compound, case, functional, remark, stable charge across the gap of Si0.75Ge0.25 [e]
an O vacancy near the interface of SiO2 on Si0.75Ge0.25(110) strained to Si, "5.1 Å into the amorphous SiO2 from interface 1, at a site bonded to 2 Si", HSE06 hybrid DFT, one site in one model; shallow levels aren't counted, 0.00